DFT results

When the (110) face of Ag$_{4}$Al (No. 87) (9.0 Å film) is calculated with r2SCAN+D4, the surface energy is 1.38 J/m^2. We ran rVV10 on ScInS$_{3}$ (No. 11) and found that its m$_{e}$* is 0.83 m_e. We ran MACE-MPA-0 (machine-learned potential) on InGa$_{2}$B$_{2}$Sb$_{5}$ (No. 160) and found that its mean atomic volume is 26.1 Å3/atom. We ran HSE06 on the (110) face of ordered PdGe$_{0.5}$Si$_{0.5}$ (No. 99) (14.5 Å film) and found that its theoretical band gap is 0.00 eV. When TiTe (No. 109) is calculated with HSE06, the theoretical HOMO-LUMO gap is 0.068 eV. We ran AM05 on a substitutional tin impurity at the tantalum site (SnTa) in M'-YTaO$_{4}$ (1 in 4) and found that its net spin magnetic moment per cell is 1 μB and its max. atomic spin moment m$_{s}$ is 0.213 μB. When a neutral iron monovacancy (VFe) in BaFe$_{2}$Al$_{9}$ (No. 191) (24-atom cell, from the pure elements) is calculated with r2SCAN, the formation energy E$_{f}$ is 1.16 eV. When Cd$_{2}$HgZn$_{3}$Te$_{6}$ (No. 157) is calculated with TASK, the hole effective mass (harmonic mean over directions) is 0.302 m_e. We ran r2SCAN on Co$_{2}$Sn$_{3}$ (No. 194) and found that its N(E) within ~0.2 eV of E$_{F}$ is 0.673 states/eV per atom. When a neutral gold-on-zinc antisite (AuZn) in SrAuZn$_{2}$Ga (No. 107) (25-atom cell, from the pure elements) is calculated with PBEsol, the formation energy E$_{f}$ is -0.28 eV. We ran r2SCAN+rVV10 on a substitutional palladium impurity at the nickel site (PdNi) (4-fold site) in Sr$_{2}$IrNi$_{3}$Sn$_{4}$ (No. 115) (1 in 12) and found that its N(E) within ~0.4 eV of E$_{F}$ is 0.562 states/eV per atom. We ran DD-r2SCANH on a neutral phosphorus monovacancy (VP) (site 1 of 2) in ordered AlP$_{0.6}$As$_{0.4}$ (No. 5) (30-atom cell) (remark: doubtful) and found that its theoretical largest E$_{g}$ near the Fermi energy is 1.041 eV.